five-coordinate site of ScF3(100), ligand transfer F* + Si(CH3)3(NMe2) → NMe2* + SiF(CH3)3, which hands NMe2 to a top Sc atom (originally bonded to 5 F), 1.62 nm^2 surface supercell by ωB97M-V//r²SCAN+rVV10 (remark: not checked against measurements) => adsorption energy before reaction (negative if bound) -1.80 eV, reaction energy (from the separated reactants to the adsorbed products, before desorption) -0.44 eV, reaction energy (from the separated reactants to the separated products, in the surface's lowest form found) -0.01 eV
α-cristobalite SiO2(101) with 4.9 single silanols per nm², reaction O-Ti(C5Me5)(OMe)2* + O3 → O-Ti(OMe)2(C5Me5O3)* (oxidant's insertion; following O-H* + Ti(C5Me5)(OMe)3 → O-Ti(C5Me5)(OMe)2* + MeOH; the grafted Ti is bonded to one O of the surface), 1.63 nm² cell by r²SCAN+rVV10 (remark: not checked against measurements) => adsorption energy before reaction (negative if bound) -0.44 eV, reaction energy (from the separated reactants to the product) -0.97 eV
ZrF4 (β polymorph), (100) surface, ligand transfer F* + SiCl4 → Cl* + SiFCl3, which hands Cl to a top Zr atom (originally bonded to 6 F; already with 2 Cl in place of as many F), 1.54 nm^2 surface supercell by ωB97M-V//r²SCAN+rVV10 (remark: not checked against measurements) => adsorption energy before reaction (negative if bound) -0.58 eV, reaction energy (from the separated reactants to the adsorbed products, before desorption) 0.28 eV
Si0.5Ge0.5(100)(2×1) with two H per dimer (one on each atom), etch step (*Ge)2(*SiH)Ge• + SF4(g) → (*Ge)2(*SiH)GeF + SF3(g) (the dangling bond taking F from SF4), supercell cross-section 1.22 nm² by HSE06-D3(BJ)//r²SCAN+rVV10 (remark: not checked against measurements; one random arrangement of the alloy) => adsorption energy before reaction (negative if bound) -0.37 eV
Si(100)-(2×1), with one NH2 and one H on each dimer, and every NH2 on the same side of the row, reaction N-H* + SiH3(NiPr2) → N-SiH3* + HNiPr2 (first ligand exchange), 1.18 nm² cell by rev-vdW-DF2//r²SCAN+rVV10 (remark: not checked against measurements) => adsorption energy before reaction (negative if bound) -0.43 eV, reaction energy (from the separated reactants to the separated products) -0.28 eV, reaction energy (from the separated reactants to the separated products, at the best site found) -0.36 eV, reaction energy (from the separated reactants to the adsorbed products, before desorption) -0.86 eV, desorption energy of the gaseous product 0.58 eV
clean (110) face of GaAs, reaction SiH4(g) → SiH3* + H* (dissociative adsorption; SiH3 goes to the As atom and H to the Ga atom) at two top atoms that face each other across a trough (bare Ga and bare As), periodic surface cell, 1.35 nm² by r²SCAN+rVV10 (remark: not checked against measurements) => adsorption energy before reaction (negative if bound) -0.35 eV, reaction energy (from the separated reactants to the product) -0.28 eV
clean GaP(110) surface, etch step *GaBr + HBr(g) → *GaBr-Br + H (on 1 P), where Br is shared with Ga (HBr splitting its H-Br bond; once the site has reacted with 1 HBr), 1.25 nm^2 surface supercell by ωB97M-V//r²SCAN+rVV10 (remark: not checked against measurements) => adsorption energy before reaction (negative if bound) -0.64 eV
bare (0001) surface of hexagonal La2O3, ligand transfer O* + Hacac → O-H* + acac*, which hands acac to a top La atom (originally bonded to 6 O), 1.20 nm^2 surface supercell by RPBE//r²SCAN+rVV10 (remark: not checked against measurements) => adsorption energy before reaction (negative if bound) 0.18 eV, reaction energy (from the separated reactants to the product) -0.13 eV
H-covered Ge(111) with one adatom bound to each topmost Ge, etch step (*Ge)SiCl3 + H2O(g) → *GeH + SiCl3(OH)(g) (H2O breaking the last Si-Ge back bond), supercell cross-section 1.25 nm² by rev-vdW-DF2//r²SCAN+rVV10 (remark: not checked against measurements) => adsorption energy before reaction (negative if bound) -0.19 eV, reaction energy (from the separated reactants to the separated products) -0.30 eV, reaction energy (from the separated reactants to the adsorbed products, before desorption) -0.62 eV, desorption energy of the gaseous product 0.32 eV
β-Si3N4(0001) functionalized with 6.0 NH2 and 6.0 NH per square nanometer, reaction N-H* + In(acac)3 → N-In(acac)2* + Hacac (first ligand exchange), slab area 1.50 nm² per cell by rev-vdW-DF2//r²SCAN+rVV10 (remark: not checked against measurements) => adsorption energy before reaction (negative if bound) -1.15 eV, reaction energy (from the separated reactants to the separated products) 0.43 eV, reaction energy (from the separated reactants to the separated products, at the best site found) 0.13 eV, reaction energy (from the separated reactants to the adsorbed products, before desorption) -0.09 eV, desorption energy of the gaseous product 0.52 eV
hydroxylated (111) surface of bixbyite-type In2O3, bearing 3.4 bridging OH groups per square nanometre, reaction O-H* + InCl3 → O-InCl2* + HCl (first ligand exchange), periodic surface cell, 1.78 nm² by HSE06-D3(BJ)//r²SCAN+rVV10 (remark: not checked against measurements) => adsorption energy before reaction (negative if bound) -2.81 eV, reaction energy (from the separated reactants to the separated products) -0.57 eV, reaction energy (from the separated reactants to the separated products, at the best site found) -0.93 eV, reaction energy (from the separated reactants to the adsorbed products, before desorption) -1.06 eV, desorption energy of the gaseous product 0.49 eV
clean tungsten-terminated WC(0001) surface, etch step CF4(g) → CF3 (on 3 W) + F (on 1 W) (CF4 breaking its C-F bond), 0.88 nm^2 surface supercell by RPBE//r²SCAN+rVV10 (remark: not checked against measurements) => adsorption energy before reaction (negative if bound) 0.17 eV, reaction energy (from the separated reactants to the product) -0.29 eV, energy of the same dissociation (from the separated reactants to its lowest product found, which may be bonded otherwise than in the equation) -0.45 eV
2×1-reconstructed 3C-SiC(001) surface, otherwise fully H-terminated, reaction C2H2(g) → C2H2* (addition to dangling bonds; one C atom bonds to the bare site) at a bare Si atom, H adsorbed on a neighbouring Si atom, 1.52 nm² slab cell by HSE06-D3(BJ)//r²SCAN+rVV10 (remark: not checked against measurements) => adsorption energy before reaction (negative if bound) -0.22 eV, reaction energy (from the separated reactants to the product) -1.24 eV
InAs(110) clean surface, reaction TiCl4 → TiCl3* + Cl* (dissociative adsorption), periodic surface cell, 1.57 nm² by HSE06-D3(BJ)//r²SCAN+rVV10 (remark: not checked against measurements) => adsorption energy before reaction (negative if bound) -1.31 eV, reaction energy (from the separated reactants to the product) -1.41 eV
ZnF2(110) surface with one added formula unit of ZnF2, ligand transfer F* + AlCl(CH3)2 → Cl* + AlF(CH3)2, which hands Cl to the added Zn atom (originally bonded to 5 F), 1.65 nm^2 surface supercell by r²SCAN+rVV10 (remark: not checked against measurements) => adsorption energy before reaction (negative if bound) -2.45 eV, reaction energy (from the separated reactants to the adsorbed products, before desorption) -2.43 eV, reaction energy (from the separated reactants to the separated products, in the surface's lowest form found) -0.63 eV
clean (110) face of AlAs, reaction Ga(C2H5)3(g) → Ga(C2H5)2* + C2H5* (dissociative adsorption; Ga(C2H5)2 goes to the As atom and C2H5 to the Al atom) at two bonded surface atoms (bare Al and bare As), periodic surface cell, 1.36 nm² by rev-vdW-DF2//r²SCAN+rVV10 (remark: not checked against measurements) => adsorption energy before reaction (negative if bound) -1.33 eV, reaction energy (from the separated reactants to the product) -1.70 eV